Relaxed structures from a DFT study of these cases:
- a Ge dangling bond (backed by two Si and one Ge) with P in place of the Ge near the interface of SiO2 on relaxed Si0.5Ge0.5(001)
- a Ge dangling bond (backed by two Si and one Ge) near the interface of SiO2 on relaxed Si0.5Ge0.5(001)

They can include metastable forms and reference structures, such as a clean host or a free molecule. Learned potentials proposed many of the starting structures, and made any amorphous part.

A periodic cell (Ge46H3O72PSi89), relaxed in HSE06:
211
Lattice="11.1006 0 0 0 11.1006 0 0.0499 0.6202 30.3851" pbc="T T T"
O 10.558 5.432 0.272
O 10.972 0.376 0.351
O 5.374 9.199 0.424
O 3.545 10.978 0.441
Ge 6.645 1.175 0.533
P 1.791 7.423 0.489
Si 4.667 4.83 0.708
Si 0.971 1.494 0.815
Si 6.6 6.323 0.783
Si 9.948 10.282 0.795
Si 9.509 4.409 0.961
Si 5.829 8.319 1.73
Si 2.72 0.33 1.812
Si 2.763 5.81 1.831
Ge 5.605 2.954 1.919
Ge 0.153 8.514 1.882
Si 8.238 0.15 2.053
Ge 10.953 2.999 2.162
Si 8.181 5.645 2.344
Ge 4.197 7.186 3.214
Ge 4.122 1.596 3.293
Si 1.436 4.396 3.296
Ge 9.735 7.171 3.339
Si 6.974 9.743 3.307
Si 1.544 9.885 3.275
Ge 9.581 1.537 3.494
Si 6.92 4.16 3.558
Ge 5.531 11.187 4.644
Si 2.776 3.006 4.693
Ge 0.023 5.716 4.722
Ge 5.485 5.676 4.72
Si 2.852 8.536 4.698
Ge 0.034 11.189 4.692
Si 8.373 8.524 4.756
Si 8.311 2.913 4.934
Ge 1.428 1.558 6.073
Si 4.1 4.335 6.136
Ge 1.454 7.128 6.092
Ge 6.984 7.073 6.085
Si 4.157 9.884 6.112
Si 9.723 9.872 6.138
Ge 6.921 1.456 6.165
Si 9.724 4.346 6.153
Ge 0.035 2.963 7.502
Ge 5.535 2.955 7.504
Si 2.76 5.695 7.509
Si 8.334 5.684 7.508
Ge 0.035 8.517 7.517
Ge 5.583 8.522 7.478
Si 2.787 11.243 7.481
Si 8.346 11.204 7.525
Ge 4.127 1.547 8.902
Ge 9.709 1.545 8.885
Si 1.425 4.327 8.899
Si 6.98 4.312 8.886
Ge 4.151 7.107 8.866
Ge 9.69 7.099 8.895
Si 1.445 9.889 8.899
Si 6.983 9.864 8.897
Si 2.788 2.978 10.279
Si 8.356 2.96 10.263
Ge 5.558 5.687 10.258
Ge 11.097 5.663 10.278
Si 2.804 8.512 10.273
Si 8.32 8.512 10.273
Ge 0.034 11.246 10.294
Ge 5.58 11.244 10.279
Si 9.684 9.87 11.629
Ge 1.45 1.587 11.697
Ge 7.006 1.576 11.678
Si 4.146 4.336 11.654
Si 9.694 4.303 11.675
Ge 1.435 7.07 11.651
Ge 6.959 7.105 11.669
Si 4.172 9.872 11.652
Ge 5.6 3.045 13.042
Si 8.32 5.672 13.02
Ge 11.07 8.478 12.98
Si 8.372 11.236 13.042
Si 2.849 11.252 13.025
Ge 0.027 3.002 13.105
Si 2.773 5.641 13.067
Ge 5.538 8.509 13.083
Si 1.393 9.874 14.263
Ge 4.262 1.574 14.411
Ge 9.705 7.012 14.409
Si 7.033 9.853 14.409
Ge 9.704 1.568 14.461
Si 6.946 4.444 14.488
Ge 4.069 7.085 14.46
Si 1.449 4.324 14.552
Si 2.615 8.513 15.725
Si 8.322 3.032 15.782
Si 8.39 8.48 15.77
Ge 0.087 11.213 15.758
Ge 5.726 11.252 15.811
Si 2.818 2.859 15.863
Ge 5.533 5.836 15.935
Ge 0.051 5.749 15.955
Ge 3.754 10.251 16.842
Si 2.019 0.843 16.955
Si 10.195 9.425 16.968
Si 0.826 7.758 17.106
Si 7.15 1.58 17.163
Si 4.231 4.243 17.184
Ge 9.822 4.148 17.299
Si 6.957 7.329 17.258
H 10.806 3.069 17.772
O 8.376 0.967 18.096
O 7.666 6.218 18.198
O 3.31 5.079 18.3
O 6.371 8.456 18.311
H 3.936 9.862 18.303
Si 5.477 2.632 18.383
O 9.81 9.892 18.506
O 1.84 0.735 18.617
O 4.349 1.505 18.775
O 1.04 7.631 18.755
Si 8.796 5.438 19.038
Si 8.909 11.031 19.216
O 0.895 5.13 19.407
Si 2.919 1.53 19.529
Si 2.394 4.572 19.535
O 2.294 2.996 19.563
O 9.847 6.541 19.611
O 6.039 3.187 19.796
Si 0.347 6.602 19.795
Si 6.536 9.113 19.783
O 7.576 10.341 19.825
O 8.066 4.749 20.315
O 5.091 9.648 20.316
O 9.802 0.693 20.353
Si 6.621 4.249 20.842
O 7.049 8.012 20.868
O 3.178 1.04 21.03
O 2.984 5.016 20.959
O 5.556 5.457 20.967
O 3.837 7.465 21.031
O 0.733 6.908 21.325
Si 4.137 5.96 21.533
Si 4.277 8.936 21.53
Si 10.41 11.434 21.821
O 2.983 9.762 22.003
O 10.023 9.886 22.02
O 0.912 11.517 22.032
O 6.798 3.484 22.239
Si 2.502 11.3 22.221
Si 6.814 8.045 22.474
O 5.356 8.72 22.74
Si 0.432 6.71 22.894
O 9.722 1.258 22.951
O 4.07 5.89 23.141
O 6.931 6.553 23.057
O 7.922 8.931 23.212
O 10.991 5.251 23.34
O 10.287 7.64 23.264
Si 9.519 9.03 23.274
O 3.044 0.662 23.67
O 1.775 7.033 23.741
Si 6.462 3.102 23.763
O 5.115 2.236 23.886
Si 9.218 1.907 24.343
O 7.636 2.154 24.303
Si 3.113 6.363 24.359
Si 7.114 5.92 24.535
O 9.966 3.294 24.599
O 6.356 4.489 24.602
Si 4.009 1.421 24.728
Si 10.114 4.884 24.655
O 8.685 5.635 24.74
O 9.86 9.696 24.662
O 2.773 5.07 25.247
O 3.896 7.436 25.274
O 3.115 2.495 25.525
O 9.503 0.966 25.618
O 6.496 6.994 25.59
O 4.687 11.536 25.832
Si 10.137 10.621 25.904
O 10.915 5.298 25.993
O 0.639 10.723 26.067
Si 3.184 3.91 26.278
Si 5.145 7.591 26.296
O 5.213 9.143 26.751
O 4.627 4.165 26.953
Si 4.487 10.551 27.117
O 9.504 9.931 27.224
O 2.895 10.371 27.331
O 2.173 3.892 27.513
Si 1.42 10.972 27.458
Si 10.676 5.182 27.581
O 4.923 6.696 27.623
O 1.33 1.442 27.756
O 9.173 5.693 27.916
O 10.831 3.635 28.086
Si 5.181 5.165 28.09
O 6.748 4.791 28.216
Si 1.179 2.932 28.317
O 0.659 6.135 28.339
O 5.035 11.146 28.539
O 0.619 10.181 28.616
Si 10.188 9.64 28.654
Si 7.991 5.465 28.987
O 10.288 8.104 29.085
O 4.457 4.992 29.525
Si 0.271 7.03 29.644
H 7.423 2.322 29.687
O 7.425 6.832 29.684
O 9.318 10.399 29.78
O 1.565 2.904 29.879
O 8.571 4.474 30.148
Si 5.056 11.265 30.177
